DFT results

SrZnPF in P4/nmm, tetragonal by r²SCAN → energy of formation -2.12 eV per atom
Ca2Pt2Zn in Immm, orthorhombic by r²SCAN → energy of formation -0.95 eV per atom
Rb2NiSb2 in Cmcm by r2SCAN+rVV10 → energy of formation -0.42 eV per atom
Mn2OF2 in Cc, monoclinic by r²SCAN → energy of formation -2.45 eV per atom
CaCeNi4Al2 in P-6m2, hexagonal by r²SCAN → energy of formation -0.42 eV per atom
CsCl-type TlF by HSE → energy of formation -1.60 eV per atom [experimental value: TlF (Pbcm): formation enthalpy = -324.7 kJ/mol (298 K)]
Hf2VCo5B2 in P4/mbm, tetragonal by r²SCAN → energy of formation -0.44 eV per atom
FeCo2B in Pmc2_1, orthorhombic by GGA-PBE → energy of formation -0.20 eV per atom
PdCr2Te4 in Fd-3m, cubic by r²SCAN → energy of formation -0.39 eV per atom
LaCo2AsN in Cmcm by r²SCAN → energy of formation -0.74 eV per atom
CsF3 in Pnnm, orthorhombic by B3LYP → energy of formation -1.46 eV per atom
CaCdB2O5 in P2_1/c, monoclinic by r2SCANh → energy of formation -2.58 eV per atom
CaGa2Se4 in I-4, tetragonal by r2SCAN+rVV10 → energy of formation -1.12 eV per atom
MnCoB4 in Pbam, orthorhombic by r²SCAN → energy of formation -0.14 eV per atom
La4LuS4Cl in R-3m, rhombohedral, non-spin-polarized by r²SCAN → energy of formation -2.24 eV per atom
AgI in F-43m by HSEsol → energy of formation -0.36 eV per atom [experimental value: formation enthalpy = -14.91 kcal/mol (zinc blende (γ))]
TiNiSi-type LaPtSn by r²SCAN → energy of formation -1.15 eV per atom
Cu2Si2S5 in P1 by HSEsol → energy of formation -0.61 eV per atom
Cs2HgSnF6 in Fm-3m by r²SCAN → energy of formation -2.62 eV per atom
AlSbBr6 in C2/m by r2SCAN+D4 → energy of formation -0.95 eV per atom
Ca2MgSi2O7 in P-1 by HSE → energy of formation -3.03 eV per atom [experimental value: Ca2MgSi2O7 (akermanite, P-421m): formation enthalpy = -3878.3 kJ/mol, or -3.3497 eV/atom (298.15 K)]
GaAlTe2 in Pna21 by r²SCAN → energy of formation -0.31 eV per atom
Co3AsO8 in C2/m by r2SCAN+U → energy of formation -1.04 eV per atom
Na2PtGe in P63/mmc by r2SCAN+rVV10 → energy of formation -0.37 eV per atom
Tl2Ca3(CN2)4 in P-3m1, trigonal by r2SCAN+rVV10 → energy of formation -0.72 eV per atom
Na4IrO4 in I4/m, tetragonal by r2SCAN+rVV10 → energy of formation -1.45 eV per atom
CrReF6 in P-1, triclinic by r2SCAN+U → energy of formation -2.47 eV per atom
NaBSe3 in Cc, monoclinic, non-spin-polarized by r2SCAN+rVV10 → energy of formation -0.51 eV per atom
CrF2 in P21/c by r2SCAN+U → energy of formation -2.69 eV per atom [experimental value: formation enthalpy = -181 kcal/mol (single crystal, 298 K)]
Ni3Be4B3 in P6_3mc, hexagonal by GGA-PBE → energy of formation -0.20 eV per atom
Cu2Ta4O11 in P1, triclinic, non-spin-polarized by GGA-PBE → energy of formation -2.35 eV per atom
AgVF7 in Imma, orthorhombic by r2SCAN+U → energy of formation -2.29 eV per atom